Calculated properties

m-HfO₂, tin-sulfur pair (Sn_Hf–S_O), C1-symmetric defect at the 3-fold O site, q = +4
functional: PBEsol at r2SCAN's lattice
mean distance from S to 2 O neighbours (for the defect's S): 1.573 Å

β-Ga₂O₃ (C2/m), sulfur-lithium pair (S_O–Li_Ga), defect charge +2, Ga site with CN = 6 and O site with CN = 4, C1 (pseudo-Cs) symmetry
functional: RPBE at r2SCAN's lattice
mean distance from S to 2 O neighbours (for the defect's S): 1.608 Å
bond length Li-O (the shortest at the defect): 1.774 Å